Computed values

Cl-covered Si(001)-2×1, with one Ge atom just under the site, reaction SiCl2(g) + Cl* → SiCl3* (insertion in a surface bond) at a surface Si atom, 2.36 nm² cell by RPBE//r²SCAN+rVV10 (remark: not checked against measurements) => E_ads before reaction (negative = bound) 0.15 eV, E(product) − E(separated reactants) -0.31 eV
Si(100)-(2×1)-H with singly H-terminated dimer atoms, reaction Si-H* + InMe3 → Si-InMe2* + CH4 (ligand exchange on a hydrogen-ended surface), 1.18 nm² cell by r²SCAN+rVV10 (remark: not checked against measurements) => E_ads before reaction (negative = bound) -0.48 eV, ΔE_rxn from the separated reactants to the separated products -1.22 eV, E_rxn with the gaseous product still adsorbed, relative to the separated reactants -1.42 eV, desorption energy of the gaseous product 0.20 eV
(101) face of low cristobalite (SiO2) carrying 4.9 NH2 per nm², reaction N-H* + Zr(NMe2)4 → N-Zr(NMe2)3* + HNMe2 (first ligand exchange), 1.63 nm² cell by r²SCAN+rVV10 (remark: not checked against measurements; the surface is metastable, as it has a lower form) => E_ads before reaction (negative = bound) -0.98 eV, ΔE_rxn from the separated reactants to the separated products -0.39 eV, energy of the separated products relative to the separated reactants, at the best site found -0.80 eV, E_rxn with the gaseous product still adsorbed, relative to the separated reactants -1.43 eV, desorption energy of the gaseous product 1.04 eV